Relaxed structures from a DFT study of the reaction O-H* + WF6 → O-WF5* + HF (first ligand exchange) on hydroxylated monoclinic HfO2(-111), with 2.3 terminal OH, 2.3 bridging OH and 2.3 H2O per nm²

They can include metastable forms, forms that only their symmetry keeps from distorting, and reference structures, such as a clean host or a free molecule. Many lattices were held, and may come from another functional. Learned potentials proposed many of the starting structures, and made any amorphous part.

A slab (6 F, 24 H, 36 Hf, 84 O and 1 W atoms), relaxed in r2SCAN+rVV10 with the first 54 atoms held:
151
Lattice="11.8704 0 0 -4.9449 11.0328 0 0 0 27.5" pbc="T T F"
H 5.781 0.335 6.001
H 0.175 4.016 6.002
H 6.436 7.677 6
H 2.74 1.61 6.149
H 3.403 8.965 6.148
O 3.085 2.509 6.249
H 2.27 3.106 6.204
H 9.008 5.277 6.155
H 8.532 6.772 6.204
O 3.746 9.864 6.249
H 2.93 10.46 6.204
O -2.521 6.178 6.25
O 6.57 0.337 6.549
O 7.226 7.679 6.548
O 0.964 4.016 6.55
H 7.351 2.435 6.778
H 1.745 6.111 6.779
H -3.86 9.795 6.774
O 7.866 3.129 7.224
O 2.26 6.805 7.224
O -3.345 10.486 7.223
O 10.631 0.476 7.784
O 5.026 4.154 7.785
O -0.58 7.831 7.784
O 4.208 0.469 7.934
O -1.398 4.146 7.936
O 4.867 7.824 7.936
Hf 9.511 2.274 8.338
Hf 3.906 5.952 8.338
Hf -1.699 9.63 8.337
Hf 3.778 2.548 8.42
Hf -1.828 6.225 8.42
Hf 4.438 9.903 8.42
O 8.237 0.675 8.486
O 2.632 4.353 8.487
O -2.974 8.031 8.483
Hf 6.253 0.118 8.598
O 1.75 1.951 8.561
Hf 0.649 3.796 8.598
O 8.016 5.628 8.565
Hf 6.913 7.473 8.598
O 2.41 9.307 8.561
Hf 0.501 0.396 8.9
Hf 6.766 4.074 8.9
Hf 1.161 7.751 8.899
O 5.815 2.093 9.198
O 0.21 5.771 9.199
O 6.476 9.449 9.198
O -0.583 2.231 9.48
O 5.682 5.909 9.48
O 0.077 9.586 9.479
O 8.479 3.11 9.806
O 2.873 6.789 9.806
O -2.731 10.466 9.805
O 3.739 2.847 10.455
O -1.87 6.519 10.455
O 4.406 10.203 10.464
O 6.617 0.161 10.843
O 1.01 3.841 10.831
O 7.282 7.535 10.842
O 0.21 0.284 11.026
O 6.466 3.967 11.017
O 0.861 7.651 11.023
Hf 5.463 1.999 11.356
Hf -0.139 5.669 11.352
Hf 6.119 9.351 11.35
O 4.205 0.416 11.6
Hf -0.265 2.292 11.611
O -1.4 4.086 11.605
Hf 5.996 5.976 11.608
O 4.863 7.772 11.581
Hf 0.388 9.652 11.647
O 9.647 1.67 11.814
Hf 8.508 3.476 11.806
O 4.044 5.371 11.818
Hf 2.899 7.172 11.81
O -1.58 9.041 11.815
Hf -2.687 10.855 11.808
Hf 8.385 0.094 12.044
Hf 2.786 3.788 12.033
Hf -2.813 7.439 12.035
O 1.77 1.814 12.386
O 8.022 5.473 12.377
O 2.426 9.167 12.391
O 7.229 1.934 12.568
O 1.627 5.623 12.555
O -3.976 9.3 12.612
O 4.522 2.945 12.929
O -1.105 6.591 12.925
O 5.187 10.244 12.961
O -0.258 2.623 13.62
O 6.035 6.38 13.618
O 0.389 9.982 13.659
O 8.804 3.536 13.927
O 3.231 7.228 13.936
O -2.37 10.935 13.953
O 2.429 3.7 14.157
O -3.22 7.319 14.174
O 3.098 11.031 14.174
Hf 1.473 1.723 14.522
Hf 7.746 5.373 14.505
Hf 2.118 9.065 14.523
Hf -3.592 9.331 14.707
Hf 7.578 1.957 14.795
Hf 1.984 5.653 14.792
O 0.253 0.125 14.898
O 5.591 1.402 14.882
O 6.498 3.812 14.921
O 0.004 5.071 14.871
O 0.893 7.479 14.858
Hf 4.473 3.249 14.959
Hf -1.136 6.887 14.962
Hf 5.133 10.592 14.977
Hf -1.284 3.504 15.081
Hf 4.99 7.183 15.096
O 6.344 8.771 15.113
Hf -0.636 10.875 15.196
O -1.609 8.9 15.322
O 9.627 1.618 15.449
O 4.031 5.323 15.47
O 3.212 1.714 15.59
O 9.473 5.276 15.606
O 3.902 8.991 15.609
O 0.359 2.669 16.179
O 6.62 6.285 16.204
O 1.096 10.008 16.162
H 0.872 3.364 16.633
H 1.592 10.67 16.673
O 7.265 1.704 16.843
O 1.664 5.348 16.83
H 6.346 5.54 16.758
O -0.538 6.741 17.124
O -3.631 9.243 17.091
H 5.968 2.539 17.178
O 5.092 3.064 17.166
H 0.332 6.234 17.181
F -1.474 10.716 17.206
O 5.666 10.77 17.198
H 11.082 0.586 17.261
H 8.003 8.315 17.269
H 8.042 1.724 17.41
H 2.453 5.374 17.381
H 6.358 10.109 17.367
H -0.432 7.581 17.595
H 4.456 2.522 17.65
F 1.388 0.482 17.954
F -1.146 8.931 18.705
W -2.677 10.022 18.677
F -3.319 8.369 19.291
F 3.393 0.118 19.628
F -3.82 10.467 20.066

A slab (6 F, 24 H, 36 Hf, 84 O and 1 W atoms), relaxed in r2SCAN+rVV10 with the first 54 atoms held:
151
Lattice="11.8704 0 0 -4.9449 11.0328 0 0 0 27.5" pbc="T T F"
H 5.781 0.335 6.001
H 0.175 4.016 6.001
H 6.436 7.677 6
H 2.74 1.61 6.149
H 3.403 8.965 6.148
O 3.085 2.509 6.249
H 2.27 3.106 6.204
H 9.008 5.277 6.155
H 8.532 6.772 6.205
O 3.746 9.864 6.249
H 2.931 10.46 6.204
O -2.521 6.178 6.25
O 6.57 0.337 6.549
O 7.226 7.679 6.548
O 0.965 4.016 6.55
H 7.351 2.435 6.778
H 1.745 6.111 6.779
H -3.86 9.795 6.774
O 7.866 3.129 7.224
O 2.26 6.805 7.224
O -3.345 10.486 7.223
O 10.631 0.476 7.784
O 5.025 4.154 7.785
O -0.58 7.831 7.784
O 4.208 0.469 7.934
O -1.397 4.146 7.936
O 4.867 7.824 7.935
Hf 9.511 2.274 8.338
Hf 3.906 5.952 8.338
Hf -1.699 9.63 8.337
Hf 3.778 2.548 8.42
Hf -1.828 6.225 8.42
Hf 4.438 9.903 8.42
O 8.237 0.675 8.486
O 2.632 4.353 8.487
O -2.974 8.031 8.483
Hf 6.253 0.118 8.597
O 1.75 1.951 8.561
Hf 0.649 3.796 8.598
O 8.016 5.628 8.565
Hf 6.913 7.473 8.598
O 2.41 9.307 8.561
Hf 0.501 0.396 8.899
Hf 6.766 4.074 8.9
Hf 1.161 7.751 8.899
O 5.815 2.093 9.198
O 0.21 5.771 9.199
O 6.476 9.449 9.198
O -0.583 2.231 9.48
O 5.682 5.909 9.48
O 0.077 9.586 9.479
O 8.479 3.11 9.806
O 2.873 6.789 9.806
O -2.731 10.466 9.805
O 4.402 10.222 10.444
O 3.751 2.866 10.455
O -1.854 6.541 10.452
O 6.625 0.163 10.832
O 1.024 3.868 10.846
O 7.271 7.519 10.83
O 0.201 0.306 11.024
O 6.466 3.975 11.024
O 0.867 7.635 11.026
Hf 5.474 1.987 11.337
Hf -0.143 5.674 11.348
Hf 6.121 9.357 11.341
O 4.203 0.407 11.539
O -1.412 4.095 11.539
Hf -0.269 2.319 11.646
Hf 5.995 5.983 11.638
O 4.857 7.764 11.577
Hf 0.388 9.649 11.608
Hf 8.51 3.504 11.809
O 4.04 5.354 11.843
Hf 2.916 7.154 11.82
O -1.553 9.034 11.834
Hf -2.704 10.856 11.796
O 9.655 1.695 11.864
Hf 8.39 0.112 12.025
Hf 2.794 3.766 12.04
Hf -2.829 7.462 12.021
O 1.779 1.83 12.369
O 8.021 5.506 12.368
O 2.433 9.147 12.374
O -3.977 9.298 12.531
O 7.231 1.96 12.566
O 1.616 5.621 12.633
O 4.507 2.837 12.934
O -1.118 6.528 12.943
O 5.119 10.215 12.908
O -0.18 2.829 13.634
O 0.446 10.096 13.61
O 6.005 6.367 13.663
O -2.335 10.898 13.89
O 8.839 3.611 13.952
O 3.284 7.199 14.001
O -3.173 7.408 14.147
O 7.999 0.023 14.152
O 2.531 3.746 14.191
O 0.202 0.173 14.525
Hf 1.465 1.72 14.484
Hf 7.74 5.414 14.495
Hf 2.159 9.081 14.468
O 0.866 7.519 14.677
Hf -3.587 9.396 14.746
Hf 7.631 2.011 14.776
O 6.467 3.824 14.818
Hf 1.947 5.679 14.775
Hf -1.146 6.953 14.937
Hf 5.135 10.661 14.915
Hf 4.516 3.129 14.953
O 6.327 8.853 15.016
O 5.67 1.396 15.099
Hf -0.624 10.841 15.1
Hf -1.289 3.547 15.209
O 0.079 5.15 15.209
Hf 5.064 7.339 15.2
O 9.663 1.621 15.259
O -1.553 8.968 15.42
O 3.231 1.582 15.551
O -2.367 5.394 15.579
O 3.874 9.09 15.574
O 4.096 5.285 15.712
O 0.363 2.463 16.131
O 6.783 6.374 16.101
O 1.015 9.872 16.203
O -3.639 10.039 16.708
H 1.552 10.475 16.735
O 7.689 2.21 16.845
H 0.868 2.898 16.829
F 2.196 4.23 16.842
O 2.214 6.503 16.876
H 6.718 6.046 17.004
O 5.852 10.872 17.02
F 4.566 3.391 17.084
O -0.49 7.206 17.144
H 2.478 7.415 17.075
H -0.237 8.145 17.136
H 6.805 10.505 17.062
H 10.898 0.794 17.16
F 4.558 7.126 17.233
H 6.889 2.528 17.282
H 8.951 2.853 17.266
O 9.865 3.364 17.327
H 0.349 6.726 17.286
H -3.075 9.624 17.365
W 3.697 5.235 17.623
H 9.648 4.245 17.661
F 5.443 5.213 18.292
F 3.233 4.018 18.948
F 3.265 6.357 19.053

A slab (5 F, 23 H, 36 Hf, 84 O and 1 W atoms), relaxed in r2SCAN+rVV10 with the first 54 atoms held:
149
Lattice="11.8704 0 0 -4.9449 11.0328 0 0 0 27.5" pbc="T T F"
H 5.781 0.335 6.001
H 0.175 4.016 6.001
H 6.436 7.677 6
H 2.74 1.61 6.149
H 3.403 8.965 6.148
O 3.085 2.509 6.249
H 2.27 3.106 6.204
H 9.008 5.277 6.155
H 8.532 6.772 6.205
O 3.746 9.864 6.249
H 2.931 10.46 6.204
O -2.521 6.178 6.25
O 6.57 0.337 6.549
O 7.226 7.679 6.548
O 0.965 4.016 6.55
H 7.351 2.435 6.778
H 1.745 6.111 6.779
H -3.86 9.795 6.774
O 7.866 3.129 7.224
O 2.26 6.805 7.224
O -3.345 10.486 7.223
O 10.631 0.476 7.784
O 5.025 4.154 7.785
O -0.58 7.831 7.784
O 4.208 0.469 7.934
O -1.397 4.146 7.936
O 4.867 7.824 7.935
Hf 9.511 2.274 8.338
Hf 3.906 5.952 8.338
Hf -1.699 9.63 8.337
Hf 3.778 2.548 8.42
Hf -1.828 6.225 8.42
Hf 4.438 9.903 8.42
O 8.237 0.675 8.486
O 2.632 4.353 8.487
O -2.974 8.031 8.483
Hf 6.253 0.118 8.597
O 1.75 1.951 8.561
Hf 0.649 3.796 8.598
O 8.016 5.628 8.565
Hf 6.913 7.473 8.598
O 2.41 9.307 8.561
Hf 0.501 0.396 8.899
Hf 6.766 4.074 8.9
Hf 1.161 7.751 8.899
O 5.815 2.093 9.198
O 0.21 5.771 9.199
O 6.476 9.449 9.198
O -0.583 2.231 9.48
O 5.682 5.909 9.48
O 0.077 9.586 9.479
O 8.479 3.11 9.806
O 2.873 6.789 9.806
O -2.731 10.466 9.805
O 3.744 2.853 10.441
O -1.858 6.542 10.473
O 4.405 10.21 10.458
O 6.614 0.155 10.837
O 1.009 3.848 10.835
O 7.291 7.54 10.845
O 0.206 0.279 11.025
O 6.472 3.979 11.02
O 0.86 7.656 11.024
Hf 5.467 1.997 11.346
Hf 6.12 9.35 11.346
Hf -0.152 5.68 11.377
O 4.855 7.772 11.542
O 4.205 0.412 11.597
Hf -0.267 2.291 11.603
O -1.406 4.091 11.576
Hf 6.003 5.988 11.607
Hf 0.389 9.656 11.649
O 9.651 1.67 11.82
Hf 8.507 3.484 11.802
O 4.054 5.376 11.848
Hf 2.9 7.186 11.802
O -1.573 9.044 11.829
Hf -2.687 10.846 11.811
Hf 8.382 0.094 12.04
Hf 2.79 3.788 12.008
Hf -2.795 7.447 12.069
O 1.779 1.8 12.369
O 8.04 5.499 12.383
O 2.406 9.177 12.395
O 7.232 1.927 12.545
O 1.63 5.639 12.557
O -3.983 9.297 12.617
O 4.49 2.891 12.903
O -1.093 6.591 12.994
O 5.148 10.203 12.952
O -0.229 2.676 13.593
O 6.08 6.496 13.598
O 0.375 9.985 13.687
O 8.845 3.528 13.894
O 3.209 7.258 13.924
O -2.333 10.896 13.983
O 2.433 3.709 14.115
O 8.026 0.016 14.183
O -3.114 7.402 14.236
Hf 1.482 1.734 14.488
Hf 7.743 5.385 14.485
Hf 2.112 9.062 14.537
O 6.462 3.865 14.592
O 0.203 0.163 14.712
Hf -3.644 9.378 14.728
Hf 7.616 2.017 14.769
Hf 1.988 5.652 14.752
Hf 4.469 3.303 14.92
O 0.007 5.061 14.856
O 5.649 1.489 14.985
O 0.894 7.465 14.998
Hf 5.113 10.602 14.962
Hf -1.277 3.472 15.079
Hf -1.134 6.797 15.106
Hf 4.994 7.212 15.085
O 6.343 8.807 15.144
Hf -0.57 10.998 15.205
O 9.653 1.594 15.406
O 4.045 5.366 15.39
O 3.226 1.75 15.547
O 9.472 5.21 15.567
O 3.901 8.981 15.607
O -1.603 9.04 15.744
O 1.145 10.05 16.139
O 0.379 2.62 16.159
O 6.6 6.212 16.172
H 0.924 3.326 16.577
O 1.785 5 16.74
O 7.52 2.547 16.752
H 7.19 6.682 16.778
O -3.713 9.824 16.911
O 5.2 3.527 17.033
F -2.631 7.38 16.975
H 1.01 9.62 16.992
H 6.105 3.055 17.099
H 5.446 4.467 17.065
O 5.712 10.881 17.15
H 10.904 0.788 17.164
H 0.503 5.751 17.156
O -0.394 6.213 17.174
F -1.15 10.859 17.236
H 2.585 4.967 17.274
H 6.556 10.406 17.302
H 8.107 2.154 17.402
W -2.249 9.203 17.699
H -0.353 6.912 17.843
F -0.471 8.608 18.187
F -2.994 8.174 19.066
F -2.351 10.403 19.12

A slab (5 F, 23 H, 36 Hf, 84 O and 1 W atoms), relaxed in r2SCAN+rVV10 with the first 54 atoms held:
149
Lattice="11.8704 0 0 -4.9449 11.0328 0 0 0 27.5" pbc="T T F"
H 5.781 0.335 6.001
H 0.175 4.016 6.001
H 6.436 7.677 6
H 2.74 1.61 6.149
H 3.403 8.965 6.148
O 3.085 2.509 6.249
H 2.27 3.106 6.204
H 9.008 5.277 6.155
H 8.532 6.772 6.205
O 3.746 9.864 6.249
H 2.931 10.46 6.204
O -2.521 6.178 6.25
O 6.57 0.337 6.549
O 7.226 7.679 6.548
O 0.965 4.016 6.55
H 7.351 2.435 6.778
H 1.745 6.111 6.779
H -3.86 9.795 6.774
O 7.866 3.129 7.224
O 2.26 6.805 7.224
O -3.345 10.486 7.223
O 10.631 0.476 7.784
O 5.025 4.154 7.785
O -0.58 7.831 7.784
O 4.208 0.469 7.934
O -1.397 4.146 7.936
O 4.867 7.824 7.935
Hf 9.511 2.274 8.338
Hf 3.906 5.952 8.338
Hf -1.699 9.63 8.337
Hf 3.778 2.548 8.42
Hf -1.828 6.225 8.42
Hf 4.438 9.903 8.42
O 8.237 0.675 8.486
O 2.632 4.353 8.487
O -2.974 8.031 8.483
Hf 6.253 0.118 8.597
O 1.75 1.951 8.561
Hf 0.649 3.796 8.598
O 8.016 5.628 8.565
Hf 6.913 7.473 8.598
O 2.41 9.307 8.561
Hf 0.501 0.396 8.899
Hf 6.766 4.074 8.9
Hf 1.161 7.751 8.899
O 5.815 2.093 9.198
O 0.21 5.771 9.199
O 6.476 9.449 9.198
O -0.583 2.231 9.48
O 5.682 5.909 9.48
O 0.077 9.586 9.479
O 8.479 3.11 9.806
O 2.873 6.789 9.806
O -2.731 10.466 9.805
O 3.743 2.848 10.443
O -1.86 6.537 10.474
O 4.404 10.21 10.458
O 6.613 0.156 10.838
O 1.008 3.847 10.834
O 7.292 7.539 10.846
O 0.206 0.278 11.024
O 6.473 3.979 11.021
O 0.861 7.654 11.023
Hf 5.467 1.996 11.349
Hf 6.118 9.35 11.346
Hf -0.151 5.679 11.376
O 4.857 7.772 11.545
O 4.207 0.41 11.607
Hf -0.268 2.29 11.603
O -1.405 4.09 11.583
Hf 6.004 5.988 11.609
Hf 0.389 9.651 11.645
O 9.65 1.671 11.819
Hf 8.507 3.484 11.804
O 4.053 5.375 11.841
Hf 2.903 7.184 11.803
O -1.575 9.041 11.821
Hf -2.688 10.843 11.809
Hf 8.382 0.095 12.041
Hf 2.79 3.788 12.007
Hf -2.795 7.444 12.071
O 1.777 1.798 12.369
O 8.036 5.497 12.393
O 2.411 9.176 12.393
O 7.232 1.931 12.548
O 1.63 5.637 12.556
O -3.985 9.296 12.617
O 4.493 2.901 12.904
O -1.089 6.591 12.995
O 5.149 10.209 12.95
O -0.237 2.669 13.594
O 6.071 6.481 13.603
O 0.368 9.951 13.681
O 8.83 3.524 13.903
O 3.211 7.254 13.926
O -2.338 10.889 13.978
O 2.427 3.702 14.113
O 8.027 0.011 14.185
O -3.108 7.405 14.238
Hf 1.478 1.732 14.485
Hf 7.737 5.387 14.503
Hf 2.119 9.054 14.534
O 0.2 0.165 14.717
O 6.454 3.862 14.672
Hf -3.65 9.376 14.727
Hf 7.607 2.013 14.78
Hf 1.993 5.648 14.75
O 5.644 1.46 14.922
Hf 4.468 3.308 14.921
O 0.009 5.056 14.859
O 0.899 7.459 15.005
Hf 5.109 10.599 14.963
Hf -1.281 3.469 15.079
Hf -1.127 6.793 15.105
Hf 5.002 7.2 15.103
O 6.336 8.816 15.129
Hf -0.569 10.985 15.179
O 9.642 1.597 15.423
O 4.047 5.351 15.379
O 3.22 1.742 15.548
O 9.476 5.21 15.571
O 3.902 8.974 15.611
O -1.598 9.042 15.75
O 6.639 6.263 16.145
O 1.146 10.05 16.133
O 0.379 2.623 16.159
H 0.922 3.333 16.572
O 1.801 5.003 16.743
O 7.469 2.518 16.772
H 7.206 6.677 16.808
O -3.707 9.829 16.914
F -2.612 7.383 16.992
H 0.993 9.596 16.97
H 6.042 2.955 17.129
O 5.04 3.187 17.1
H 10.889 0.786 17.164
H 0.517 5.759 17.159
O -0.383 6.215 17.179
F -1.13 10.877 17.226
O 5.708 10.876 17.152
H 2.618 5 17.253
H 6.558 10.41 17.302
H 8.066 2.147 17.426
H 4.582 2.443 17.513
W -2.238 9.211 17.695
H -0.342 6.916 17.845
F -0.457 8.625 18.187
F -2.983 8.196 19.073
F -2.331 10.425 19.111

A slab (5 F, 23 H, 36 Hf, 84 O and 1 W atoms), relaxed in r2SCAN+rVV10 with the first 54 atoms held:
149
Lattice="11.8704 0 0 -4.9449 11.0328 0 0 0 27.5" pbc="T T F"
H 5.781 0.335 6.001
H 0.175 4.016 6.001
H 6.436 7.677 6
H 2.74 1.61 6.149
H 3.403 8.965 6.148
O 3.085 2.509 6.249
H 2.27 3.106 6.204
H 9.008 5.277 6.155
H 8.532 6.772 6.205
O 3.746 9.864 6.249
H 2.931 10.46 6.204
O -2.521 6.178 6.25
O 6.57 0.337 6.549
O 7.226 7.679 6.548
O 0.965 4.016 6.55
H 7.351 2.435 6.778
H 1.745 6.111 6.779
H -3.86 9.795 6.774
O 7.866 3.129 7.224
O 2.26 6.805 7.224
O -3.345 10.486 7.223
O 10.631 0.476 7.784
O 5.025 4.154 7.785
O -0.58 7.831 7.784
O 4.208 0.469 7.934
O -1.397 4.146 7.936
O 4.867 7.824 7.935
Hf 9.511 2.274 8.338
Hf 3.906 5.952 8.338
Hf -1.699 9.63 8.337
Hf 3.778 2.548 8.42
Hf -1.828 6.225 8.42
Hf 4.438 9.903 8.42
O 8.237 0.675 8.486
O 2.632 4.353 8.487
O -2.974 8.031 8.483
Hf 6.253 0.118 8.597
O 1.75 1.951 8.561
Hf 0.649 3.796 8.598
O 8.016 5.628 8.565
Hf 6.913 7.473 8.598
O 2.41 9.307 8.561
Hf 0.501 0.396 8.899
Hf 6.766 4.074 8.9
Hf 1.161 7.751 8.899
O 5.815 2.093 9.198
O 0.21 5.771 9.199
O 6.476 9.449 9.198
O -0.583 2.231 9.48
O 5.682 5.909 9.48
O 0.077 9.586 9.479
O 8.479 3.11 9.806
O 2.873 6.789 9.806
O -2.731 10.466 9.805
O 3.744 2.852 10.442
O -1.861 6.54 10.471
O 4.404 10.208 10.459
O 6.615 0.155 10.838
O 1.009 3.846 10.834
O 7.29 7.539 10.844
O 0.206 0.278 11.025
O 6.473 3.978 11.02
O 0.861 7.657 11.023
Hf 5.467 1.996 11.347
Hf 6.121 9.35 11.348
Hf -0.152 5.68 11.374
O 4.206 0.411 11.6
Hf -0.266 2.289 11.6
O -1.404 4.09 11.582
Hf 6.003 5.987 11.609
O 4.857 7.772 11.551
Hf 0.39 9.656 11.649
O 9.65 1.671 11.816
Hf 8.508 3.484 11.802
O 4.053 5.376 11.846
Hf 2.9 7.187 11.803
O -1.573 9.042 11.825
Hf -2.688 10.841 11.813
Hf 8.382 0.093 12.042
Hf 2.79 3.788 12.008
Hf -2.799 7.449 12.067
O 1.783 1.797 12.37
O 8.04 5.499 12.386
O 2.407 9.177 12.398
O 7.233 1.928 12.548
O 1.629 5.641 12.553
O -3.983 9.295 12.619
O 4.493 2.896 12.903
O -1.094 6.598 12.985
O 5.152 10.211 12.953
O -0.23 2.656 13.591
O 6.074 6.478 13.604
O 0.373 9.98 13.685
O 8.845 3.531 13.896
O 3.204 7.254 13.927
O -2.335 10.889 13.987
O 2.43 3.711 14.114
O 8.023 0.012 14.187
O -3.116 7.395 14.236
Hf 1.484 1.728 14.486
Hf 7.745 5.383 14.49
Hf 2.107 9.063 14.543
O 6.465 3.864 14.602
O 0.211 0.155 14.733
Hf -3.642 9.372 14.748
Hf 7.616 2.014 14.77
O 0.003 5.054 14.824
Hf 1.981 5.65 14.751
Hf 4.47 3.305 14.92
O 5.65 1.486 14.985
O 0.889 7.459 14.998
Hf 5.115 10.596 14.965
Hf -1.275 3.467 15.067
Hf -1.133 6.805 15.086
Hf 4.988 7.207 15.087
O 6.337 8.798 15.128
Hf -0.572 10.997 15.204
O 9.653 1.589 15.404
O 4.031 5.362 15.407
O 3.229 1.759 15.534
O 9.481 5.205 15.587
O 3.899 8.978 15.609
O -1.59 9.019 15.737
O 1.132 10.045 16.145
O 0.377 2.627 16.159
O 6.599 6.213 16.175
H 0.923 3.336 16.57
O 7.526 2.552 16.755
O 1.736 5.032 16.757
H 7.188 6.703 16.766
O -3.706 9.739 16.925
O 5.197 3.515 17.036
F -2.637 7.347 16.974
H 0.95 9.569 16.968
H 6.107 3.049 17.097
H 5.433 4.456 17.078
O 5.741 10.867 17.148
H 10.943 0.771 17.16
H 0.486 5.791 17.19
O -0.369 6.342 17.154
F -1.232 10.895 17.202
H 2.533 5.016 17.297
H 6.585 10.383 17.29
H 8.089 2.116 17.4
W -2.202 9.165 17.707
H -1.002 6.057 17.82
F -0.399 8.767 18.147
F -2.768 8.076 19.117
F -2.419 10.38 19.101

A slab (5 F, 23 H, 36 Hf, 84 O and 1 W atoms), relaxed in r2SCAN+rVV10 with the first 54 atoms held:
149
Lattice="11.8704 0 0 -4.9449 11.0328 0 0 0 27.5" pbc="T T F"
H 5.781 0.335 6.001
H 0.175 4.016 6.002
H 6.436 7.677 6
H 2.74 1.61 6.149
H 3.403 8.965 6.148
O 3.085 2.509 6.249
H 2.27 3.106 6.204
H 9.008 5.277 6.155
H 8.532 6.772 6.204
O 3.746 9.864 6.249
H 2.93 10.46 6.204
O -2.521 6.178 6.25
O 6.57 0.337 6.549
O 7.226 7.679 6.548
O 0.964 4.016 6.55
H 7.351 2.435 6.778
H 1.745 6.111 6.779
H -3.86 9.795 6.774
O 7.866 3.129 7.224
O 2.26 6.805 7.224
O -3.345 10.486 7.223
O 10.631 0.476 7.784
O 5.026 4.154 7.785
O -0.58 7.831 7.784
O 4.208 0.469 7.934
O -1.398 4.146 7.936
O 4.867 7.824 7.936
Hf 9.511 2.274 8.338
Hf 3.906 5.952 8.338
Hf -1.699 9.63 8.337
Hf 3.778 2.548 8.42
Hf -1.828 6.225 8.42
Hf 4.438 9.903 8.42
O 8.237 0.675 8.486
O 2.632 4.353 8.487
O -2.974 8.031 8.483
Hf 6.253 0.118 8.598
O 1.75 1.951 8.561
Hf 0.649 3.796 8.598
O 8.016 5.628 8.565
Hf 6.913 7.473 8.598
O 2.41 9.307 8.561
Hf 0.501 0.396 8.9
Hf 6.766 4.074 8.9
Hf 1.161 7.751 8.899
O 5.815 2.093 9.198
O 0.21 5.771 9.199
O 6.476 9.449 9.198
O -0.583 2.231 9.48
O 5.682 5.909 9.48
O 0.077 9.586 9.479
O 8.479 3.11 9.806
O 2.873 6.789 9.806
O -2.731 10.466 9.805
O 3.746 2.857 10.443
O -1.859 6.536 10.463
O 4.407 10.22 10.456
O 6.612 0.158 10.841
O 1.014 3.844 10.832
O 7.29 7.54 10.837
O 0.206 0.28 11.028
O 6.473 3.981 11.02
O 0.861 7.657 11.023
Hf 5.466 1.999 11.348
Hf 6.117 9.35 11.344
Hf -0.138 5.673 11.356
O 4.853 7.77 11.522
O 4.204 0.412 11.596
Hf -0.266 2.29 11.609
O -1.404 4.092 11.571
Hf 6 5.989 11.607
Hf 0.384 9.659 11.658
O 9.654 1.673 11.837
Hf 8.509 3.491 11.802
Hf 2.9 7.189 11.805
O -1.576 9.042 11.822
Hf -2.688 10.844 11.817
O 4.056 5.377 11.858
Hf 8.38 0.096 12.038
Hf 2.792 3.787 12.015
Hf -2.804 7.447 12.045
O 1.784 1.8 12.376
O 8.036 5.504 12.383
O 2.401 9.182 12.394
O 7.234 1.937 12.546
O 1.632 5.638 12.556
O -3.983 9.29 12.61
O 4.491 2.892 12.907
O -1.078 6.599 12.953
O 5.126 10.17 12.953
O -0.22 2.706 13.593
O 6.088 6.532 13.596
O 0.359 9.979 13.701
O 8.842 3.554 13.904
O 3.221 7.264 13.923
O -2.315 10.877 13.993
O 2.437 3.711 14.124
O 8.024 0.024 14.178
O -3.105 7.405 14.21
Hf 1.478 1.721 14.489
Hf 7.736 5.402 14.495
Hf 2.123 9.08 14.533
O 0.177 0.166 14.583
O 6.457 3.873 14.591
Hf -3.639 9.363 14.719
Hf 7.61 2.024 14.764
O 0.013 5.063 14.844
Hf 2.003 5.655 14.759
Hf 4.466 3.302 14.926
O 5.64 1.481 14.991
Hf -1.096 6.818 15.011
O 0.912 7.471 14.981
Hf 5.127 10.621 14.953
Hf -1.284 3.494 15.07
Hf 5.003 7.225 15.096
O 6.369 8.833 15.227
Hf -0.577 10.993 15.252
O 9.652 1.606 15.378
O 4.042 5.377 15.406
O 3.223 1.751 15.549
O 9.477 5.277 15.57
O 3.915 8.995 15.605
O -1.628 8.916 15.798
O 1.166 10.066 16.134
O 0.352 2.598 16.162
O 6.599 6.227 16.168
H 0.899 3.292 16.595
F -3.462 10.335 16.608
O 7.534 2.566 16.744
O 1.721 5.034 16.746
H 7.177 6.772 16.734
O 5.201 3.521 17.035
H 0.983 9.598 16.96
H 11.102 0.853 17.09
H 6.114 3.065 17.097
H 5.427 4.465 17.083
H 0.364 5.757 17.111
O 5.79 10.983 17.128
O -0.485 6.303 17.152
H 2.487 5.022 17.327
F -1.137 10.886 17.298
H 8.113 2.155 17.39
O -3.346 7.943 17.384
H 6.539 10.434 17.404
H -0.258 7.058 17.72
W -2.186 9.151 17.787
F -0.298 8.702 17.939
F -3.046 10.372 18.899
F -1.97 8.31 19.446
